crystal	symmetry	method	result
Sr2NiSn6	P-3m1	DFT-r2SCAN	interband ε_2 at 0.5 eV 86; interband ε_2 at 0.75 eV 55; interband ε_2 at 1 eV 40; interband ε_2 at 1.25 eV 35; interband ε_2 at 1.5 eV 29; interband ε_2 at 2 eV 20
La5YAu6	#71	DFT-r2SCAN	mean Bader atomic volume of lanthanum 22.7 Å3; mean Bader atomic volume of yttrium 15.7 Å3; mean Bader atomic volume of gold 30.7 Å3
TlScSnTe3	#11	r2SCAN+rVV10	mean energy of the filled tin 5s states measured from the valence band edge -7.10 eV; n(Sn 5p) per atom summed over filled states 2.2; n(Te 5s) per atom summed over filled states 1.8; mean energy of the filled tellurium 5s states measured from the valence band edge -11.47 eV; n(Te 5p) per atom summed over filled states 4.5; mean energy of the filled tellurium 5p states measured from the valence band edge -2.85 eV
NaBaInSe3	#63	DFT-HSE06	computed direct gap E_g^dir 1.99 eV; computed energy gap including spin-orbit interaction 1.89 eV
La2Fe2O5S2	#12	DFT-r2SCAN	formation energy relative to the convex hull 166 meV atom⁻¹; E_coh per atom 5.62 eV/atom; calculated density 4.72 g/cm3
Cs2TcI6	Fm-3m	DFT-HSE06	computed direct gap E_g^dir 1.80 eV
FeZn13	#12	DFT-r2SCAN	mean atomic spin moment of iron including its induced spin density 1.5 μB
Mg4PdIn2	Cmmm	DFT-r2SCAN	Re(ε) at 633 nm -8.1; imaginary part of the relative permittivity at 633 nm 22
Nb3Mn2Co7	R-3m	DFT-r2SCAN	C11 269 GPa; C12 136 GPa; C13 89.8 GPa; C33 253 GPa; C44 77.4 GPa; C14 6.5 GPa
Yb3Rh3Ga8	#71	DFT-r2SCAN	n(Ga 4s) per atom summed over filled states 1.0; barycentre of the filled part of the Ga 4s band referenced to the Fermi energy -6.86 eV; n(Ga 4p) per atom summed over filled states 2.1; barycentre of the filled part of the Ga 4p band referenced to the Fermi energy -3.28 eV
Y3Au2In4	#12	DFT-r2SCAN	Re(ε) at 633 nm 0.97; imaginary part of the relative permittivity at 633 nm 19
C10H21Cl2N3OPt	#2	r2SCAN+rVV10 shifted to the HSE06 gap	principal refractive index at 589 nm (27° from b) 1.68; n(589 nm) at 31° from c 1.73; refractive index at 589 nm in a direction 47° from the a axis 1.77